We ran LC-ωPBE-D3(BJ)/SMD//B3LYP-D4 with no outer waters on the aqueous conversion of [Ga(C2H8N2)2(H2O)2]³⁺ (octahedral, singlet, ligand bound by 4 amine N) to [Ga(C2H9N2)2(OH)2(H2O)]³⁺ (trigonal bipyramidal, singlet, ligand bound by 2 amine N, protonated at amine N ×2) (balanced by liquid water; ligand, in any protonation state: ethylenediamine) (remark: not checked against measurements) and found that its standard Gibbs energy change at 25 °C is 35.4 kJ/mol.

We ran LC-ωPBE-D3(BJ)/SMD//B3LYP-D4 with no outer waters on the aqueous conversion of [Mg(C2H6O7P2)(H2O)4] (octahedral, singlet, ligand bound by 2 phosphoryl O, protonated at alcohol O and phosphoryl O ×2) to [Mg(C2H6O7P2)(H2O)3] (octahedral, singlet, ligand bound by 1 alcohol OH and 2 phosphoryl O, protonated at coordinated alcohol O and phosphoryl O ×2) (balanced by liquid water; ligand, in any protonation state: 1-hydroxyethane-1,1-diphosphonate) (remark: not checked against measurements) and found that its standard Gibbs energy change at 25 °C is 2.0 kJ/mol.

We ran r²SCAN-D4/SMD//B3LYP-D4 with no outer waters on the aqueous conversion of [Fe(C6H6O7)(H2O)4]⁺ (octahedral, sextet, ligand bound by 1 alcohol O and 1 carboxyl O, protonated at carboxyl O ×2) to [Fe(C6H6O7)(H2O)3]⁺ (octahedral, sextet, ligand bound by 1 alcohol O and 2 carboxyl O, protonated at carboxyl O ×2) (balanced by liquid water; ligand, in any protonation state: citrate) (remark: not checked against measurements) and found that its standard Gibbs energy change at 25 °C is 2.8 kJ/mol.

We ran r²SCAN-D4/SMD//B3LYP-D4 with no outer waters on the aqueous conversion of [In(OH)3(H2O)3] (octahedral, singlet) to [In(OH)3(H2O)2] (trigonal bipyramidal, singlet) (balanced by liquid water) (remark: not checked against measurements) and found that its standard Gibbs energy change at 25 °C is 0.3 kJ/mol.

When the aqueous conversion of [Hf(HO2)(OH)3(H2O)2] (distorted pentagonal bipyramidal, singlet, ligand bound by 1 O and 1 OH, protonated at coordinated O) to [Hf(O2)(OH)2(H2O)3] (pentagonal bipyramidal, singlet, ligand bound by 2 O) (balanced by liquid water; ligand, in any protonation state: peroxide) is calculated with PBE0-D3(BJ)/SMD//B3LYP-D4 with no outer waters (remark: not checked against measurements), the standard Gibbs energy change at 25 °C is -5.7 kJ/mol.

When the aqueous conversion of [In(NH2OH)(OH)(H2O)4]²⁺ (octahedral, singlet, ligand bound by 1 O on N, protonated at amine N) to [In(NH2OH)(OH)(H2O)4]²⁺ (octahedral, singlet, ligand bound by 1 amine N, protonated at O on N) (ligand, in any protonation state: hydroxylamine) is calculated with ωB97M-V/SMD//B3LYP-D4 with 12 explicit outer waters and a learned potential's vibrations (remark: not checked against measurements; unsure by about 10 kJ/mol), the standard Gibbs energy change at 25 °C is 4.0 kJ/mol.

We ran ωB97M-V/SMD//B3LYP-D4 with no outer waters on the conversion of singlet distorted octahedral [MoO₂Cl₂(H₂O)₂] to singlet trigonal bipyramidal [MoO₂Cl₂(H₂O)] in aqueous solution (stoichiometry completed with H₂O(l)) (remark: not checked against measurements) and found that its standard Gibbs energy change at 25 °C is 20.0 kJ/mol.

When the aqueous conversion of [Co(OH)(H2O)5]⁺ (octahedral, quartet) to [Co(OH)(H2O)4]⁺ (trigonal bipyramidal, quartet) (balanced by liquid water) is calculated with ωB97M-V/SMD//B3LYP-D4 with no outer waters (remark: not checked against measurements), the standard Gibbs energy change at 25 °C is 5.8 kJ/mol.

When the aqueous conversion of [SrF(OH)(H2O)6] (distorted dodecahedral, singlet) to [SrF(OH)(H2O)4] (trigonal prismatic, singlet) (stoichiometry completed with H₂O(l)) is calculated with LC-ωPBE-D3(BJ)/SMD//B3LYP-D4 with no outer waters (remark: not checked against measurements), the standard Gibbs energy change at 25 °C is 1.1 kJ/mol.

When the aqueous conversion of [Cu(C4H5NO4)(H2O)]⁻ (T-shaped, singlet, ligand bound by 1 amine N and 1 carboxyl O) to [Cu(C4H5NO4)(H2O)2]⁻ (seesaw, singlet, ligand bound by 1 amine N and 1 carboxyl O) (balanced by liquid water; ligand, in any protonation state: L-aspartate) is calculated with PBE0-D3(BJ)/SMD//B3LYP-D4 with no outer waters (remark: not checked against measurements), the standard Gibbs energy change at 25 °C is 4.2 kJ/mol.

When the aqueous conversion of [HfCl4(H2O)2] (octahedral, singlet) to [HfCl4(H2O)3] (pentagonal bipyramidal, singlet) (stoichiometry completed with H₂O(l)) is calculated with ωB97M-V/SMD//B3LYP-D4 with no outer waters (remark: not checked against measurements), the standard Gibbs energy change at 25 °C is 12.7 kJ/mol.

We ran ωB97M-V/SMD//B3LYP-D4 with no outer waters on the aqueous conversion of [Cu(C2H2N3)(H2O)4]⁺ (square pyramidal, doublet, ligand bound by 1 ring N) to [Cu(C2H2N3)(H2O)5]⁺ (octahedral, doublet, ligand bound by 1 ring N) (balanced by liquid water; ligand, in any protonation state: 1,2,3-triazole) (remark: not checked against measurements) and found that its standard Gibbs energy change at 25 °C is 0.7 kJ/mol.

We ran ωB97M-V/SMD//B3LYP-D4 with no outer waters on the aqueous conversion of [Sn(C2H3N3)(H2O)3]²⁺ (distorted seesaw, singlet, ligand bound by 1 ring N, protonated at ring N) to [Sn(C2H3N3)(H2O)4]²⁺ (square pyramidal, singlet, ligand bound by 1 ring N, protonated at ring N) (balanced by liquid water; ligand, in any protonation state: 1,2,4-triazole) (remark: not checked against measurements) and found that its standard Gibbs energy change at 25 °C is 7.5 kJ/mol.

We ran PBE0-D3(BJ)/SMD//B3LYP-D4 with no outer waters on the aqueous conversion of [Sn(C3H4N2)(H2O)3]²⁺ (distorted seesaw, singlet, ligand bound by 1 ring N, protonated at ring N) to [Sn(C3H4N2)(H2O)2]²⁺ (trigonal pyramidal, singlet, ligand bound by 1 ring N, protonated at ring N) (balanced by liquid water; ligand, in any protonation state: pyrazole) (remark: not checked against measurements) and found that its standard Gibbs energy change at 25 °C is 12.1 kJ/mol.

When the aqueous conversion of [Cu(HS)(H2O)4]⁺ (square pyramidal, doublet) to [Cu(HS)(H2O)5]⁺ (octahedral, doublet) (balanced by liquid water; ligand, in any protonation state: sulfide) is calculated with LC-ωPBE-D3(BJ)/SMD//B3LYP-D4 with no outer waters (remark: not checked against measurements), the standard Gibbs energy change at 25 °C is 7.1 kJ/mol.

When the aqueous conversion of [CeCl2(H2O)7]⁺ (capped square antiprismatic, doublet) to [CeCl2(H2O)6]⁺ (square antiprismatic, doublet) (stoichiometry completed with H₂O(l)) is calculated with LC-ωPBE-D3(BJ)/SMD//B3LYP-D4 with no outer waters (remark: not checked against measurements), the standard Gibbs energy change at 25 °C is -4.3 kJ/mol.

We ran ωB97M-V/SMD//B3LYP-D4 with no outer waters on the aqueous conversion of [WO2Cl(OH)3]²⁻ (distorted octahedral, singlet) to [WO3Cl(OH)]²⁻ (trigonal bipyramidal, singlet) (balanced by liquid water) (remark: not checked against measurements) and found that its standard Gibbs energy change at 25 °C is 9.4 kJ/mol.

When the aqueous conversion of [WO2(C3H3O4)(OH)(H2O)] (distorted octahedral, singlet, ligand bound by 2 carboxyl O, protonated at carboxyl O) to [WO2(C3H3O4)(OH)(H2O)] (octahedral, singlet, ligand bound by 2 carboxyl O, protonated at carboxyl O) (ligand, in any protonation state: malonate) is calculated with ωB97M-V/SMD//B3LYP-D4 with no outer waters (remark: not checked against measurements), the standard Gibbs energy change at 25 °C is 8.6 kJ/mol.

We ran r²SCAN-D4/SMD//B3LYP-D4 with no outer waters on the aqueous conversion of [Fe(OH)2(H2O)4]⁺ (distorted octahedral, sextet) to [Fe(OH)2(H2O)3]⁺ (trigonal bipyramidal, sextet) (stoichiometry completed with H₂O(l)) (remark: not checked against measurements) and found that its standard Gibbs energy change at 25 °C is 8.3 kJ/mol.

When the aqueous conversion of [Zr(O2)(H2O)6]²⁺ (distorted dodecahedral, singlet, ligand bound by 2 O) to [Zr(HO2)(OH)(H2O)5]²⁺ (dodecahedral, singlet, ligand bound by 1 O and 1 OH, protonated at coordinated O) (balanced by liquid water; ligand, in any protonation state: peroxide) is calculated with r²SCAN-D4/SMD//B3LYP-D4 with no outer waters (remark: not checked against measurements), the standard Gibbs energy change at 25 °C is 9.1 kJ/mol.

When the aqueous conversion of [Zr(C3H4O3)(OH)2(H2O)3] (distorted pentagonal bipyramidal, singlet, ligand bound by 1 alcohol O and 1 carboxyl O) to [Zr(C3H4O3)(OH)2(H2O)2] (octahedral, singlet, ligand bound by 1 alcohol O and 1 carboxyl O) (balanced by liquid water; ligand, in any protonation state: L-lactate) is calculated with LC-ωPBE-D3(BJ)/SMD//B3LYP-D4 with no outer waters (remark: not checked against measurements), the standard Gibbs energy change at 25 °C is -15.6 kJ/mol.

When the aqueous conversion of [NbO(OH)3(H2O)2] (distorted octahedral, singlet) to [NbO(OH)3] (tetrahedral, singlet) (stoichiometry completed with H₂O(l)) is calculated with ωB97M-V/SMD//B3LYP-D4 with no outer waters (remark: not checked against measurements), the standard Gibbs energy change at 25 °C is -1.9 kJ/mol.

When the aqueous conversion of [Hg(C2H3O2)(H2O)3]⁺ (roughly trigonal bipyramidal, singlet, ligand bound by 2 carboxyl O) to [Hg(C2H3O2)(H2O)4]⁺ (square pyramidal, singlet, ligand bound by 1 carboxyl O) (balanced by liquid water; ligand, in any protonation state: acetate) is calculated with ωB97M-V/SMD//B3LYP-D4 with no outer waters (remark: not checked against measurements), the standard Gibbs energy change at 25 °C is 7.1 kJ/mol.

When the aqueous conversion of [Sr(C3H2O4)(H2O)6] (square antiprismatic, singlet, ligand bound by 2 carboxyl O) to [Sr(C3H2O4)(H2O)7] (square antiprismatic, singlet, ligand bound by 1 carboxyl O) (balanced by liquid water; ligand, in any protonation state: malonate) is calculated with ωB97M-V/SMD//B3LYP-D4 with no outer waters (remark: not checked against measurements), the standard Gibbs energy change at 25 °C is 4.5 kJ/mol.